La₄Al₅Br₂ (space group No. 65) by r2SCAN meta-GGA => La 5d PDOS per atom integrated over occupied states 2.1, La 5d-band center vs. EF (occupied states) -1.91 eV, La 4f PDOS per atom integrated over occupied states 0.1, La 4f-band center vs. EF (occupied states) -1.77 eV, Al 3p PDOS per atom integrated over occupied states 2.2, Al 3p-band center vs. EF (occupied states) -2.02 eV
Zr₄FeRu₃ (space group No. 123) by r2SCAN meta-GGA => Zr 4d PDOS per atom integrated over occupied states 2.9, Zr 4d-band center vs. EF (occupied states) -2.69 eV, Fe 3d PDOS per atom integrated over occupied states 6.9, Fe 3d-band center vs. EF (occupied states) -1.66 eV, Ru 4d PDOS per atom integrated over occupied states 7.4, Ru 4d-band center vs. EF (occupied states) -2.71 eV